Formula & System & Functional & Remark & ¹⁷O quadrupole coupling C_Q (eQV_zz/h) [MHz] \\
\hline
amorphous InGaZnO4 of low density (5.24 g/cm³) & O atom (bonded to 1 In and 2 Ga; 3.34 Å from the defect) at an O vacancy (charge 0; the missing O was bonded to 2 Ga and 1 Zn; nearest metals Zn at 1.5 Å, Ga at 1.5 Å, Ga at 2.6 Å, In at 3.3 Å and In at 3.8 Å) & LAK on r2SCAN geometries & such values missed their lab check; a learned potential made the glass; includes a lasting rearrangement of the glass & 3.53 \\